DFT results

trigonal Cd6S3Se2Te [P31m], +1.5% [1-100] uniaxial strain / PBE / mean transverse strain -0.519 %
fluorite-type cobalt disilicide [Fm-3m], +1% (001) biaxial strain / LDA / density of states within about 0.2 eV of the Fermi level 0.334 states/eV per atom / mean Fermi velocity 7.636 10⁵ m/s / energy relative to the unstrained cell 1.997 meV/atom / mean in-plane stress, positive in tension 2.509 GPa